Simulation summary

## Ba5F2N4Ta (space group Amm2, No. 38), neutral barium monovacancy (V_Ba) (4-fold site), 36-atom cell
PBEsol results
average DOS within approximately ±0.4 eV of the Fermi level: 0.142 states/eV per atom

## Ru5Ta4Zn (space group P4/mmm, No. 123), (110) facet, 4.5 Å film
r2SCAN results
WF: 4.6 eV

## Ge2SSe (space group Pmc21)
rev-vdW-DF2 results
formation energy per atom: -0.3 eV/atom

## ZnSe (zinc(II) selenide) (space group Cm, No. 8)
HSE06 results
unit-cell parameter a: 6.980 Å
b lattice parameter: 12.09 Å
unit-cell parameter c: 19.90 Å